Simulation summary

Calculations on DyMoB4 [Pbam] with HSE (remark: 4f levels left out) yield a computed band gap Eg of 0.5 eV.

Calculations on Y2Ru12Si7 [#174] with r²SCAN yield a Bader volume averaged over Y sites of 14.3 Å³, a Bader volume averaged over Ru sites of 16.8 Å³ and a Bader volume averaged over Si sites of 11.2 Å³.

Calculations on Y2IrSn [#11] with r²SCAN yield a product of resistivity and electron mean free path along the least favourable axis of 59.0 ×10⁻¹⁶ Ω m².

With r²SCAN, we obtain for In2Ta2NbS6 [#155] a lightness (L*) of 64, a CIE 1976 a* coordinate of 7, a yellowness (b*) of -10 and a CIELAB chroma of 12.

With HSE, we obtain for Ag2ZnPdF6 [#14] a computed band gap Eg of 3.3 eV.

Calculations on TlAgCa2Cl6 [R3] with r²SCAN+rVV10 shifted to the HSE06 gap yield a direct absorption edge (α = 1 μm⁻¹) of 5.00 eV, a computed onset energy in excess of the band gap Eg of 0.04 eV, a direct absorption edge (α = 10 μm⁻¹) of 5.45 eV, an α_dir(589 nm) of 0.00 per μm and a theoretical maximum power conversion efficiency of a 0.5 μm thick solar cell from direct absorption of 0.0 %.

With r²SCAN+U, we obtain for RaPuO4(OH)·H2O [P-1] an average net Bader charge per Ra atom of 1.73 e, an average net Bader charge per Pu atom of 2.78 e, an average net Bader charge per O atom of -1.06 e and an average net Bader charge per H atom of 0.61 e.

Calculations on RuPd4Al5 [#123] with r²SCAN (remark: metallic, and in good metals electrons carry most of the heat) yield a Pugh's ductility index (B/G) of 2.25, a longitudinal speed of sound of 6.04 km/s, a vt of 3.19 km/s, an average elastic wave velocity vm of 3.57 km/s, a θD of 441 K and a minimum lattice contribution to the thermal conductivity of 1.2 W m-1 K-1.

With r²SCAN+U, we obtain for BiMnCr2O8 [#65] an average net Bader charge per Bi atom of 2.66 e, an average net Bader charge per Mn atom of 2.05 e, an average net Bader charge per Cr atom of 2.01 e and an average net Bader charge per O atom of -1.09 e.

Calculations on Y2MnPdO6 [#14] with r²SCAN+U shifted to the HSE06 gap yield a long-wavelength refractive index of 2.74, an electronic dielectric constant of 7.53, an index of refraction n for 589 nm light of 4.83, a long-wavelength birefringence of 0.176, a birefringence at 589 nm of 1.230 and a direct absorption edge (α = 1 μm⁻¹) of 2.00 eV.

With r²SCAN, we obtain for NdOs2Si2 [#139] a per-atom electron population of the occupied Nd(5d) states of 2.2, a normalized first moment of the occupied Nd 5d projected density of states about EF of -2.84 eV, a per-atom electron population of the occupied Os(5d) states of 7.2, a normalized first moment of the occupied Os 5d projected density of states about EF of -2.64 eV, a per-atom electron population of the occupied Si(3p) states of 2.8 and a normalized first moment of the occupied Si 3p projected density of states about EF of -3.82 eV.

With r²SCAN+U, we obtain for CuV6O15 [#1] a spontaneous magnetization of 0.044 T and a degree of spin polarisation at the Fermi energy of 100 %.

Calculations on Hf2ZrRh3 [#164] with r²SCAN yield a plasma frequency of 4.48 eV, a square root of the mean-square Fermi velocity of 4.20 ×10⁵ m/s, a ρλ of 11.0 ×10⁻¹⁶ Ω m², a lowest plasma frequency ωp of 4.24 eV, an ωp,max of 4.93 eV and an electrical resistivity times electron mean free path (ρ·λ) for transport along the best axis of 9.28 ×10⁻¹⁶ Ω m².

With r²SCAN, we obtain for Y4NiGe8 [#25] a B0 of 84 GPa.

With r²SCAN+U, we obtain for NiCr2Ti3(PO4)6 [#1] an E_VBM − E_VBM(opposite spin) of 2.09 eV and an E_CBM(opposite spin) − E_CBM of 0.02 eV.

With HSE, we obtain for C15H18N4O2 [#2] a computed min. direct gap of 4.64 eV and a computed SOC-corrected band gap of 4.61 eV.

Calculations on Ca2N2S [C2/c] with r²SCAN yield an energy separation to the next valence band of the same spin of 0.11 eV.

With r²SCAN, we obtain for Ba2Ir3PtSn4 [#115] an optical dielectric constant (real part, 633 nm) of -3.9 and an optical dielectric constant (imaginary part, 633 nm) of 15.

Calculations on Sr2NiFeO6 [#225] with r²SCAN+U yield a lightness (L*) of 56, a CIE 1976 a* coordinate of -3, a yellowness (b*) of -7 and a CIELAB chroma of 8.

Calculations on LaAgP4O12 [#14] with r²SCAN yield a dE_g/dP of 35.8 meV/GPa, a computed bandgap volume deformation potential αV of -1.75 eV, a computed logarithmic volume derivative of the minimum direct bandgap of -1.72 eV and a modulus of hydrostatic compression of 48.9 GPa.

Calculations on CaPd4Ag2 [I4/mmm] with r²SCAN yield a cell volume per atom of 18 A^3/atom.

Calculations on K2Y2ZrSe6 [#12] with r²SCAN+rVV10 shifted to the HSE06 gap yield a long-wavelength refractive index of 2.39, an electronic dielectric constant of 5.72, an index of refraction n for 589 nm light of 2.63, a long-wavelength birefringence of 0.217, a birefringence at 589 nm of 0.347 and a direct absorption edge (α = 1 μm⁻¹) of 2.86 eV.

With r²SCAN, we obtain for Ca3Pd4Si2 [#12] a cell volume per atom of 21 A^3/atom.

With r²SCAN, we obtain for CaYGa6 [#25] an EFG Vzz (Ca) of 0.75 ×10²¹ V/m², an asymmetry parameter η of the Ca EFG tensor of 0.20, an abs(CQ) for Ca of 0.743 MHz, a position of the highest-frequency peak in the calcium NQR spectrum of 0.158 MHz, an EFG Vzz (Y) of -1.25 ×10²¹ V/m² and an asymmetry parameter η of the Y EFG tensor of 0.59.